[DFT-r2SCAN] MnAs₂O₆ (#162), (213̄1) slab: surface energy = 1.14 J/m²
[Boltzmann equation in r2SCAN, with In's mass set to 27] MgIn10O16 (R3m), temperature: 300, mass of: In, mass: 27.0: share of the lattice thermal conductivity that is tunnelling between modes at 300 K by the Boltzmann equation in r2SCAN, with one element's mass changed = 9.27 %, share of the heat-carrying phonons' scattering that is by four-phonon collisions at 300 K by the Boltzmann equation in r2SCAN, with one element's mass changed = 5.2 %, free path beyond which half of the heat is carried at 300 K by the Boltzmann equation in r2SCAN, with one element's mass changed = 53.7 nm, lattice thermal conductivity along a at 300 K by the Boltzmann equation in r2SCAN, with one element's mass changed = 10.79 W/(m K), lattice thermal conductivity along b at 300 K by the Boltzmann equation in r2SCAN, with one element's mass changed = 10.79 W/(m K), lattice thermal conductivity along c at 300 K by the Boltzmann equation in r2SCAN, with one element's mass changed = 8.17 W/(m K)
[G₀W₀@r2SCAN] CaGeTe₂ (#6): electrons' onset of fast impact ionisation by G0W0 = 4.92 eV, theoretical band gap by G0W0, as the ionisation rates use it = 1.41 eV, holes' onset of fast impact ionisation by G0W0 = 3.7 eV, lifetime of electrons 15 eV above the conduction bottom by G0W0 = 0.40 fs
[DFT-r2SCAN] HfTi₅N₆ (hafnium titanium nitride) (#12): bulk modulus = 287 GPa
[the bands' velocities (r2SCAN, with PBEsol's spin-orbit correction)] Pa-Sc-Pd compound PaSc₃Pd₁₂ (#123): plasma energy in r2SCAN, with any correction for spin-orbit coupling = 3.04 eV
[DFT-r2SCAN] Ga₃BO₆ (#62), (011) slab: ionization potential = 7.29 eV
[DFT-r2SCAN] Y-Pt-Ga compound YPtGa (#62): shear modulus = 35 GPa, Young's modulus = 95 GPa
[Boltzmann equation in r2SCAN+rVV10] Cu3GaTe4 (Pmn21): share of the lattice thermal conductivity that is tunnelling between modes at 300 K by the Boltzmann equation in r2SCAN = 1.36 %, mean width of the phonons, as a share of their frequency, at 300 K by the Boltzmann equation in r2SCAN = 1.12 %